compound  case  method  remark  lowest of the three N vibrational frequencies with host atoms fixed [1/cm]  frequency of the second-lowest of the three nitrogen vibrational modes with the host held fixed [1/cm]  N vibrational frequency (frozen host, highest of three modes) [1/cm]
an extra N atom in amorphous TaN  in one cell, at the most stable site, with nearby atoms Ta 2.14, Ta 2.18, Ta 2.18, Ta 2.21, Ta 2.22, Ta 2.39 Å away  DFT (r2SCAN)  a learned potential made the glass  452  568  598
single N atom inserted into amorphous TiSi  in one cell, at the most stable site, with nearby atoms Si 1.85, Ti 2.08, Ti 2.09, Ti 2.10, Ti 2.14, Ti 2.16 Å away  DFT (r2SCAN)  a learned potential made the glass  489  509  557